| Formula | Method | Lattice thermal conductivity in its best direction at 300 K by the Boltzmann equation in r2SCAN [W/(m K)] |
|---|---|---|
| spinel mercury indium sulfide | r²SCAN+rVV10 | 1.70 |